Computed values

F on S's site in free-standing monolayer MoS2 (2H) under 4% biaxial tension / rev-vdW-DF2 (remark: not checked against measurements) / zero-charge formation energy from gaseous F2 and α-S -0.33 eV
SiMe3Cl adsorbed on bare tetragonal W2N(001), of the β-Mo2N type, coverage 0.68 per nm², reacted: split into SiCH3 (on W), 2 × CH3 (on W) and Cl (on W), 2 Si-C and 1 Si-Cl bonds opened / rev-vdW-DF2 (remark: the same calculation in r2SCAN+rVV10 missed its lab check; the surface is metastable, as it has a lower form; other products may be lower) / E_ads for reactive adsorption from the gas phase (negative if exothermic) -3.08 eV
bare (110)-oriented RuO2 surface, ordered monolayer of the alcohol C12H26O (R-OH → RO* + H*, R = dodecyl, H* on a surface anion), surface density 3.4 molecules per nm², 2 in each cell / rev-vdW-DF2 (remark: not checked against measurements; r2SCAN+rVV10's magnetism here may be an artefact; without spin, though the layer may be magnetic) / ΔE_rxn per molecule (vs uncoated surface + gas, negative if favourable) -2.58 eV / grafting energy per unit area from the vapour onto the ungrafted surface (negative = favourable) -8.8 eV/nm²
a Si vacancy near the interface of SiO2 on the polar faces of 4H-SiC (model 4), 1.3 Å into the 4H-SiC from interface 2, the C face, (000-1), of 4H-SiC against SiO2, at a site bonded to 4 C, Fermi level at the VBM of 4H-SiC, against Si / HSE (remark: one site in one model; the defect moves or rebonds away from this site; includes a wider rearrangement of the stack; its rebonding leaves an atom further out short of a bond; not checked against measurements) / formation energy of the 0 charge state 4.03 eV
a-In–Ga–Zn–O with cation ratio In:Ga:Zn = 10:1:1, O atom (bonded to 4 In; 3.02 Å from the defect) at interstitial H (charge -1; as a hydroxyl; nearest metals In at 2.6 Å, In at 2.6 Å, In at 2.7 Å, In at 2.8 Å and In at 3.1 Å) / r²SCAN (remark: not checked against measurements; a learned potential made the glass; it may ionize in a larger cell; metals trap two of the electrons, and in HSE06 such forms are almost never as stable as charge +1; without the cell's charged background, about 0.2 eV higher per unit of positive charge; with the core hole its sign may differ) / O 1s binding energy shift without final-state effects, relative to the O average in the defect-free film 0.14 eV / initial-state ΔBE(O 1s) vs. the same atom without the defect 0.13 eV
C (Fd-3m), interstitial Pd, in the growth that favours it most, with chemical potentials relative to the elements of 0 eV for Pd / r2SCAN with HSE06 band edges (remark: a lower state may be missing; the defect may not keep this charge in a larger cell; an unsure finite-size correction; not checked against measurements) / E_f(q = +3, EF = E_VBM) 20.18 eV
reaction CH3OH* → CH3* + OH* on Ir(111) precovered with 1.9 hfac per nm², 1.61 nm² cell, hfac: hexafluoroacetylacetonate / harmonic transition-state theory on rev-vdW-DF2 (remark: this method missed its lab check on clean surfaces' barriers; the layer rearranges into a higher form than its reference, and a lower one may exist) / log10 of the backward rate constant in site⁻¹ s⁻¹ at 300 °C and unit coverages -3.4
amorphous In-Ga-Zn oxide (In:Ga:Zn = 3:2:1), H atom (of a hydroxyl; nearest O at 1.028 and 1.46 Å; its O has Ga at 1.87 Å (which has 4 O), In at 2.18 Å (6 O)) at interstitial H (charge +1; as a hydroxyl; nearest metals Ga at 2.3 Å, Zn at 2.5 Å, Ga at 2.7 Å, In at 2.7 Å and Ga at 3.0 Å) / r²SCAN (remark: such values missed their lab check, which had only other elements; a learned potential made the glass) / NQCC C_Q for ²H 0.137 MHz / asymmetry parameter η of the electric field gradient tensor 0.15
NTi (Fm-3m, #225), Hf_Ti / PBEsol on r2SCAN geometries (remark: not checked against measurements) / Hf impurity formation energy, referenced to bulk Hf and bulk Ti 0.42 eV
As vacancy near the interface of pseudomorphic In0.5Al0.5As on In0.5Ga0.5As(001), depth in In0.5Al0.5As = 2.2 Å relative to interface 1, first-shell neighbours 2×Al, 2×In / HSE (remark: one site in one model) / M_tot (spin) for charge state 0 1 Bohr magnetons / minimum In–In distance across the vacancy (q = 0) 3.04 angstrom / largest atomic Hirshfeld spin population, on Al, charge state 0 0.29 Bohr magnetons
zincite (OZn), Bi_Zn, μ_tot(q = +2) = 1 μB, μ_tot(q = +1) = 0 μB / r²SCAN (remark: one charge would lose its carrier to a band; this method missed its lab check) / E(2+/+) - E_VBM -0.39 eV / E_CBM - E(2+/+) 1.65 eV
low-cristobalite SiO2(101) (single-silanol coverage: 4.9 nm⁻²), band of the umbrella of CH3 bonded to Ga (2 modes per cell) at the reacting site after the step Hf-O-H* + GaMe3 → Hf-O-GaMe2* + CH4 (earlier: HfCl4 binds at O-H and loses Cl as HCl, then H2O replaces the grafted group's Cl with OH, releasing HCl (three times)), A_cell = 1.6 nm² / r2SCAN+rVV10 (remark: not checked against measurements; the product may have lower forms) / per-cell infrared absorption intensity for light polarized normal to the surface 8.0 km/mol
the reaction Ru(dmpd)2(g) + CH3OH(g) → Ru(s) + 2 Hdmpd(g) + HCHO(g), Hdmpd: 2,4-dimethyl-1,3-pentadiene, dmpd: 2,4-dimethylpentadienyl / r2SCAN+rVV10//rev-vdW-DF2 (remark: this method missed its lab check, putting depositions too far uphill) / reaction energy (electronic) 0.13 eV / reaction free energy at 200 °C with each gas at 1 bar -1.14 eV / reaction free energy at 300 °C with each gas at 1 bar -1.38 eV / reaction free energy at 400 °C with each gas at 1 bar -1.62 eV
wurtzite GaN, Li_Ga-Zn_Ga pair, μ_tot(q = -1) = 2 μB, μ_tot(q = -2) = 1 μB / DD-r2SCAN (remark: the pair isn't bound at some charges) / E(−/2−) - E_VBM 1.31 eV / E_CBM - E(−/2−) 2.38 eV
monoclinic O2Zr (P21/c, #14), La_Zr-Si_Zr pair, charge 0, spin 1/2, about C1 symmetry, nucleus: Zr with 7 O at 2.06 to 2.28 Å, 2.19 Å from the atom with the most spin / PBEsol on HSE06 geometries (remark: a lower, rearranged state exists) / quadrupolar coupling constant of ⁹¹Zr 10.3 MHz / integrated spin magnetization in the atom's Voronoi volume 0.000 electrons
Si–O bond-breaking reaction between H2O and the organosilicate low-k model compound Si(CH3)F2-OSiH3 in the aqueous phase, associative mechanism, in pure water, 3 extra water molecules treated explicitly / DLPNO-CCSD(T)/CBS//B3LYP-D4 plus ωB97M-V/SMD solvation (remark: this method missed its lab check; the change with temperature is unreliable) / log10 of the Eyring rate constant per bond (s⁻¹) in pure water at 80 °C -1.3 / log10 of the Eyring rate constant per bond (s⁻¹) in pure water at 160 °C -0.3
free-standing (101) slab of polar orthorhombic (Pca21) Hf0.5Zr0.5O2 with 8 cation layers, polarization along c, alternating Hf and Zr planes, 1 × (O²⁻ added at +P, O²⁻ taken off at −P) per 37 Å² cell / LDA on r2SCAN+rVV10 geometries (remark: not checked against measurements; includes the effect of the field from its faces' net charge; the bare film is only metastable; it may have no barrier to the lower form; only metastable) / E(film with charges on its faces) − E(bare film), per charge pair 0.563 eV
Si3H8* → SiH3SiH2SiH2* + H* step on a CoSi(100) slab with Co/Si termination and 1.3 iPr-amd per nm² already adsorbed, 1.56 nm² cell, iPr-amd: N,N'-diisopropylacetamidinate / harmonic transition-state theory on optB88-vdW//rev-vdW-DF2 (remark: the same calculation in rev-vdW-DF2 missed its lab check on clean surfaces' barriers; an adsorbate has partly split; an adsorbed state may be short-lived; it may split as it lands; no saddle, as the path falls straight to the products) / log10 kf(200 °C) in s⁻¹ 10.9 / log10 kf(300 °C) in s⁻¹ 11.3 / log10 kf(400 °C) in s⁻¹ 11.5
surface reaction CH3C(CH)CH2* → CH3CCH2* + CH* on η2 CuAl(001) (Al/Cu termination, b < c < a setting) / r2SCAN+rVV10//rev-vdW-DF2 (remark: not checked against measurements) / energy of reaction with all species adsorbed separately 0.78 eV
wet-etch step cleaving the Si-H bond of Si(GeH3)3-H (SiGe cluster model) with HF and H3O⁺ in water, adduct-free direct pathway, 1 M etchant as a preformed complex, 3 added explicit waters / r2SCAN-D4/SMD//B3LYP-D4 (remark: this method missed its lab check) / largest free energy barrier at 25 °C measured from the reactants or any preceding minimum 99.2 kJ mol⁻¹ / base-10 logarithm of the per-bond Eyring rate in s⁻¹ at 25 °C and a pre-associated etchant concentration of 1 mol L⁻¹ -4.6
an O vacancy with added 2 F near the interface of orthorhombic Hf0.5Zr0.5O2(100) on amorphous SiO2, 5.7 Å into the amorphous SiO2 from interface 1 / HISS (remark: one site in one model; includes a wider rearrangement of the stack; not checked against measurements) / binding energy (positive if bound) relative to 2 free F atoms (Fermi level at the VBM of orthorhombic Hf0.5Zr0.5O2) 4.01 eV / binding energy (positive if bound) relative to 2 free F atoms (Fermi level at mid-gap of orthorhombic Hf0.5Zr0.5O2) 10.46 eV
Zr-doped α-Ga2O3 (space group R-3c), 1.56% Zr on the Ga sublattice, 6.5×10²⁰ cm⁻³, periodic arrangement of neutral dopant atoms, cell size and shape as in the undoped r2SCAN bulk / r²SCAN (remark: the same calculation in HSE06 missed its lab check) / spin–orbit coupling (SOC) correction to the optical mass for rigid-band filling of the pure host to the same electron density 0.0 %
amorphous In-Ga oxide (In:Ga = 1:1), Ga atom (bonded to 4 O; 3.70 Å from the defect) at interstitial H (charge +1; as a hydroxyl; nearest metals In at 2.7 Å, In at 2.7 Å, In at 2.8 Å, Ga at 3.0 Å and Ga at 3.4 Å) / r²SCAN (remark: such values missed their lab check; a learned potential made the glass) / ⁷¹Ga C_Q -17.5 MHz / asymmetry parameter η of the electric field gradient tensor 0.67
a parallel bilayer of GaSe-type AlS on PtS2 in AbC BccB stacking, sites lettered from the bottom, anions in capitals, strained to a common lattice / optB86b-vdW (remark: not checked against measurements) / computed energy gap 1.50 eV